First-principles data

Q: What does HSE06@PBE give for the SnSiO₄ (010) surface in No. 14 (6.8 Å thick film)?
A: The IP is 9.21 eV.